DFT results

Calculations on GaN doped to 10^15.2 cm⁻³ with magnesium, grown at 800 °C in 10^0 bar of hydrogen with the anion chemical potential a fraction 1 of the way from the anion-poor to the anion-rich limit, and subsequently annealed at 800 °C with VASP (PBEsol with hybrid band edges) (remark: hydrogen from H2 or its compound with the anion, whichever gives it the lower chemical potential) yield an acceptor level of 0.529 eV.

Calculations on a 4H-SiC crystal grown in hydrogen (10^−1 bar, 2200 °C, anion share 1) with Al incorporated at 10^20.2 cm⁻³ and then heat-treated at 1200 °C with HSE06 with charged-cell correction (remark: hydrogen from H2 or its compound with the anion, whichever gives it the lower chemical potential) yield an acceptor level of 0.213 eV.

Calculations on Cu₂O doped to 10^18 cm⁻³ with potassium, grown at 950 °C in 10^−1 bar of hydrogen with the anion chemical potential a fraction 0 of the way from the anion-poor to the anion-rich limit, and subsequently annealed at 400 °C with our DFT code (r²SCAN) (remark: hydrogen from H2 or its compound with the anion, whichever gives it the lower chemical potential) yield an acceptor level of 0.145 eV and a log10 of the compensating charge per cm³ of 16.54.

With VASP (PBEsol), we obtain for GeO₂ doped to 10^15 cm⁻³ with aluminum, grown at 1300 °C in 10^0 bar of hydrogen with the anion chemical potential a fraction 1 of the way from the anion-poor to the anion-rich limit, and subsequently annealed at 1300 °C (remark: hydrogen from H2 or its compound with the anion, whichever gives it the lower chemical potential) an acceptor level of 0.112 eV.